When rhenium at the indium position in zinc-blende InP in F-43m (defect charge of 0) is calculated with DFT (r2SCAN) (remark: such values missed their lab check, which had only other elements; one k-point can split like atoms by about 0.3 eV), the initial-state P 2p BE shift vs. the perfect crystal (avg. of 4 atoms, 2.3 Å from defect center) is 0.20 eV, the initial-state In 3d BE shift vs. the perfect crystal (avg. of 11 atoms, 4.1 Å from defect center) is -0.01 eV and the initial-state P 2p BE shift vs. the perfect crystal (avg. of 4 atoms, 4.9 Å from defect center) is -0.05 eV.